{"formula": "O₅SiZn₂", "sg": "Cm", "case": "substitutional Al on the Zn site, substitution level 1/8", "xc": "HSE06", "substitution energy [eV]": -3.72}
{"formula": "Fe₆Co₅Ni intermetallic", "sg": "P3̄m1", "xc": "SevenNet-l3i5 (machine-learned potential)", "elastic constant C44 [GPa]": 50.32, "VRH Poisson's ratio": 0.372, "longitudinal sound velocity vl (polycrystalline) [km/s]": 6.598, "polycrystalline transverse sound velocity [km/s]": 2.977, "θD from elastic constants [K]": 442.7}
{"formula": "Mg₅Au₆Ga intermetallic", "sg": "Immm", "case": "(001) facet, 6.9 Å thick film", "xc": "MVS", "electronic DOS in a window of about ±0.2 eV centered on the Fermi energy [states/eV per atom]": 0.310}
{"formula": "La₄HfAs₅ (lanthanum hafnium arsenide)", "sg": "I4", "case": "substitutional Sn on the As site (next to 2 Hf and 4 La), substitution level 1/15", "xc": "OFR2", "electronic DOS in a window of about ±0.4 eV centered on the Fermi energy [states/eV per atom]": 0.228}
{"formula": "CO₃Zr₈", "sg": "C2/m", "xc": "MS-PBEl", "electronic DOS in a window of about ±0.4 eV centered on the Fermi energy [states/eV per atom]": 0.625}
{"formula": "NbO₈ScSi₂", "sg": "I4̄", "case": "substitutional Ga on the Si site (site 2 of 2), substitution level 1/4", "xc": "rev-vdW-DF2", "net spin magnetisation per cell [μB]": 0.938, "largest local magnetic moment (spin contribution) [μB]": 0.090}
{"formula": "PdFeCl₄ (palladium iron chloride)", "sg": "I4̄", "case": "substitutional Cr on the Fe site, substitution level 1/4", "xc": "TM", "net spin magnetisation per cell [μB]": 15.91, "largest local magnetic moment (spin contribution) [μB]": 3.473}
{"formula": "YNiCuSi₂ (yttrium nickel copper silicide)", "sg": "I4̄m2", "case": "(100) facet, 9.8 Å thick film", "xc": "r2SCAN", "work function φ [eV]": 4.30}
{"formula": "CsAuSe3", "sg": "C2/c", "case": "(001) surface, 10.6 Å film", "xc": "HSE06", "calculated E_gap [eV]": 2.42}
{"formula": "Ba₂Au₃Cu intermetallic", "sg": "Fmmm", "case": "neutral Ba vacancy defect (next to 10 Au and 2 Cu), supercell size: 36 atoms, reference: pure elements", "xc": "PBEsol", "defect formation enthalpy ΔHf [eV]": 3.27}
{"formula": "Y3NiIn5", "sg": "P-62m", "case": "(10-10) surface, 6.4 Å film", "xc": "vdW-DF-cx", "remark": "doubtful: it includes the strain energy of another functional's geometry", "specific surface energy [J/m²]": 1.25}
{"formula": "Mn₃PtN (manganese platinum nitride)", "sg": "P4̄m2", "case": "neutral Pt on the Mn site (site 2 of 2), 40-atom simulation cell", "xc": "PBEsol+DMFT", "largest persistent d-electron local moment in the paramagnet [μB]": 3.602, "maximum equal-time d-shell moment [μB]": 3.766}